{"formula": "A15 V3Ge", "sg": "Pm-3n", "xc": "AM05", "density of states within about 0.2 eV of the Fermi level [states/eV per atom]": 1.556}
{"formula": "ScInN2", "sg": "R-3m", "xc": "PBE", "formation energy [eV/atom]": -0.74}